Computed values

Within DFT-HSE06, Ir on Ge's site in cristobalite-like GeSe2 in I-42d is found to have a distance from the Ir atom to its nearest neighbour, Se (charge +1) of 2.31 Å, a displacement of the Ir atom from the lattice site (charge +1) of 0.02 Å, a distance from the Ir atom to its nearest neighbour, Se (charge 0) of 2.33 Å, a displacement of the Ir atom from the lattice site (charge 0) of 0.18 Å, a distance from the Ir atom to its nearest neighbour, Se (charge -1) of 2.34 Å and a displacement of the Ir atom from the lattice site (charge -1) of 0.44 Å.